Computed values

* tungsten (110) (clean starting surface, added chlorine coverage 14.2 nm⁻²), recoil ejection of Cl from the surface, topmost Cl, bonded to 1 surface W atom, initial velocity along the outward normal, 0.85 nm² supercell, T = 0 K: DFT (r2SCAN) interatomic distance in the Cl–W bond to the surface before momentum transfer 2.27 Å, QTAIM charge of the kicked Cl atom prior to the kick -0.41 e, pre-recoil average Bader net charge of the tungsten atoms bonded to it 1.96 e